First-principles data

compound; space group; system; method; remark; result
tetragonal KCaP; P4/nmm, tetragonal; -; GGA-PBEsol; doubtful; orientationally averaged effective hole mass (harmonic average) 0.382 m_e
AgAlSeTe; Cc; -; GGA-PBEsol; -; Debye temperature Θ_D from the average sound velocity 206.4 K
hexagonal Ag2GaAlO4; P-6m2, hexagonal; -; r²SCAN; -; "density 6.803 g/cm3; avg. NN distance r_NN 1.994 Å; a-axis lattice constant 2.931 Å; cell length c 24.70 Å; average nearest-neighbor distance at the 2-coordinate Ag site 2.106 Å"
tetragonal AsTe; I4/mmm, tetragonal; -; rVV10; -; wavenumber of the lowest-lying optical phonon at the Brillouin zone centre (negative if imaginary) 57.84 1/cm
hexagonal RbBaSb; P63/mmc, hexagonal; -; r²SCAN; without LO-TO splitting; highest-frequency Γ mode without LO–TO splitting 102 1/cm
Mn3GaN; P4/mmm; -; AM05; not the ground state; computed E_g 0.00 eV
tetragonal Ru2GeGa; P4/mmm, tetragonal; -; HSE; -; atomic volume 13.4 Å³ per atom
orthorhombic V2Rh3; Immm, orthorhombic; external pressure of 4 GPa; GGA-PBEsol; without LO-TO splitting; highest-frequency Γ mode without LO–TO splitting 269 1/cm
tetragonal Cs2SrMnI5Br; I4mm, tetragonal; -; HSE; -; atomic volume 44.6 Å³ per atom
trigonal TiTa3Nb2C3; P3m1, trigonal; -; DFT-LDA; -; E_f -0.62 eV atom⁻¹
cubic MgHfPd2; Fm-3m, cubic; -; r2SCAN+rVV10; -; "N(E) within ~0.2 eV of E_F 0.534 states/eV per atom; average Fermi velocity 6.532 10⁵ m/s"
Ba3BSbO3; P63/mmc; -; GGA-PBEsol; -; m_e* 0.85 m_e
cubic MgZrIrRh; F-43m, cubic; -; r²SCAN; -; E_f -0.86 eV atom⁻¹
tetragonal Rb3CdH5; I4/mcm, tetragonal; under biaxial strain of +2.4% in the (001) plane, other dimensions fixed; r2SCAN+D4; -; "average ε_∞ 2.847; static refractive index n(0) averaged over directions 1.687; n_e − n_o 0.022"
orthorhombic Zr4Si3GeTe2Se2; Fmm2, orthorhombic; -; MACE-MPA-0 (machine-learned potential); doubtful: it relaxed to a cell whose proportions differ from the given one's by over 8%; bulk elastic modulus 98 GPa
tetragonal Zr4CN; I-4m2, tetragonal; same cell size and shape as Ti4CN; GGA-PBEsol; -; "N(E) within ~0.2 eV of E_F 0.426 states/eV per atom; orientationally averaged unscreened plasma frequency 4.749 eV; intraband plasma frequency ω_p (E ∥ ab) 4.914 eV; ħω_p,c 4.400 eV; (ρλ)_avg over directions 11.46 10⁻¹⁶ Ω m²; in-plane ρλ product 10.12 10⁻¹⁶ Ω m²"